PbCdTe$_{2}$ (No. 12), biaxially strained by -1.5% in the (001) plane, cell otherwise fixed by PBE → mean distance to the nearest neighbour 3.080 Å, shortest distance from Cd to its first shell of neighbours 3.024 Å, longest distance from Cd to its first shell of neighbours 3.131 Å
ScTaC$_{2}$ (No. 166) by PBEsol → lattice constant a 3.173 Å, lattice constant c 15.79 Å, density 9.047 g/cm³, mean distance to the nearest neighbour 2.234 Å
Sb$_{2}$SSeI$_{2}$ (No. 31), uniaxial strain ε = -2.4% along [010] by PBE+D3(BJ) → calculated band gap 1.39 eV
Ga$_{3}$B$_{3}$N$_{5}$As (No. 8) by PBE (remark: doubtful: it includes the strain energy of another functional's geometry) → energy of formation -0.16 eV per atom
In$_{3}$GaSe$_{3}$S, nanosheet, isotropic in-plane strain of -1.5% by LDA → mean electron mass 0.20 electron masses
α-calcium fluoride by GW (G₀W₀@PBE) → calculated band gap 10.67 eV [experiment: band gap = 12.2 eV]
In$_{6}$AlP$_{5}$As$_{2}$ (No. 160), (0001) in-plane biaxial strain of +3% by rVV10 → volume 28.0 Å³ per atom
Sn$_{5}$Ge$_{3}$ (No. 8), uniaxial strain ε = +1% along [010] by LDA → density of states within about 0.2 eV of the Fermi level 0.086 states/eV per atom